Computed values

At the DFT-HSE06 level, Ag$_{7}$In (Fmmm, no. 69) shows a density of electronic states g(E) within roughly 0.2 eV on either side of the Fermi level of 0.224 states/eV per atom.

According to DFT-HSE06, CuAl$_{2}$O$_{4}$ spinel (-0.5% uniaxial strain along [001]) has a maximum site-projected spin moment of 0.818 Bohr magnetons.

At the evGW0@r²SCAN level, C$_{2}$H$_{2}$Cl$_{4}$ (P2$_{1}$/c, no. 14) (at 2 GPa) shows a calculated minimum direct band gap of 8.543 eV.

According to DFT (LDA), Sr$_{3}$V$_{2}$O$_{8}$ (R$\bar{3}$m, no. 166) (+3% biaxial strain in the (0001) plane) (remark: doubtful) has a harmonic mean of the directional hole effective masses of 2.190 m_0.